{"compound": "rhombohedral Cs5Rb3Br8", "space_group": "R-3m", "method": "r2SCAN+rVV10", "main component Vzz of the EFG tensor at Rb [×10²¹ V/m²]": -0.65, "quadrupole asymmetry parameter for rubidium": 0.99, "absolute value of the nuclear quadrupole coupling constant of rubidium [MHz]": 2.11, "frequency of the uppermost Rb NQR line [MHz]": 1.22}
{"compound": "monoclinic C11H10N2O3", "space_group": "P2_1/m", "method": "r2SCAN+rVV10", "volume [Å³ per atom]": 9.3}
{"compound": "monoclinic CsTlVCl6", "space_group": "C2", "method": "r2SCAN+U+rVV10", "volume magnetization μ0M [T]": 0.041}
{"compound": "monoclinic Al4SiO8", "space_group": "C2/m", "method": "DFT (r2SCAN)", "elastic tensor component C11 [GPa]": 257, "elastic tensor component C12 [GPa]": 134, "elastic tensor component C13 [GPa]": 137, "elastic tensor component C22 [GPa]": 475, "elastic tensor component C23 [GPa]": 105, "elastic tensor component C33 [GPa]": 422}
{"compound": "cubic CaRhPdIn", "space_group": "F-43m", "method": "DFT (r2SCAN)", "nearest-neighbour Ca–Pd distance [Å]": 2.87, "nearest-neighbour Ca–Rh distance [Å]": 2.87, "nearest-neighbour Rh–In distance [Å]": 2.87}
{"compound": "rhombohedral CaAg2HgCl6", "space_group": "R3", "method": "hybrid DFT (HSE06)", "calculated smallest valence-to-conduction band separation at the same k-point [eV]": 2.89, "calculated SOC-corrected band gap [eV]": 2.84, "calculated minimum direct band gap with spin-orbit coupling [eV]": 2.84}
{"compound": "monoclinic KCoPO4·H2O", "space_group": "Pc", "method": "r2SCAN+U", "hole mass 15° off the c-axis [m_0]": 3.7, "hole effective mass mh* at 15° from the (100) normal [m_0]": 9.0}
{"compound": "orthorhombic Sr3AlP3", "space_group": "Pnma", "method": "r2SCAN+rVV10 shifted to the HSE06 gap", "long-wavelength index of refraction": 2.74, "ion-clamped dielectric constant": 7.50, "refractive index at 589 nm": 3.16, "birefringence Δn at long wavelengths": 0.052, "Δn(589 nm)": 0.157, "E_onset (direct absorption, α = 1/μm) [eV]": 1.85}